First-principles data

| compound | space group | system | method | remark | result |
|---|---|---|---|---|---|
| FeRuGa | Cm, #8 | - | optPBE-vdW | not the ground state; doubtful: it includes the strain energy of another functional's geometry | energy relative to the ordered Amm2 structure -29.80 meV/atom |
| Eu2Zn7Al | P-4m2 | +2% uniaxial strain along [110], other dimensions held | HSE06 | - | electron spin polarization in an energy window around EF -2.51 %; largest atomic spin magnetic moment 7.004 μB; strain energy 1.797 meV/atom; tension-positive uniaxial stress 1.355 GPa |
| K7CuO4 | Imm2, #44 | - | LDA | - | N(E) within ~0.4 eV of EF 0.404 states/eV per atom |
| AuCl3 | P21/c | +2.25% biaxial strain in the (001) plane | HSE06+D3(BJ) | - | strong-absorption onset (α = 10 μm⁻¹) 2.829 eV; reflectivity R(λ = 589 nm) 16.18 %; real refractive index (589 nm) 2.346; k (589 nm) 0.000; real refractive index (193 nm) 0.923; k (193 nm) 0.186 |
| TiCu2Al | P63/mmc, #194 | +0.75% (0001) biaxial strain | r²SCAN | - | N(E) within ~0.2 eV of EF 0.397 states/eV per atom; strain energy 1.299 meV/atom; mean in-plane stress σ∥ (positive = tensile) 2.376 GPa |
| Ti2Mo2C3 | R3m | - | PBEsol | - | theoretical band gap 0.00 eV |
| Y3TiO | Pm-3m | - | PBEsol | - | theoretical band gap 0.00 eV |
| Cu4B4TeSSe6 | P1, #1 | - | BEEF-vdW | - | effective mass of electrons 0.31 m_0 |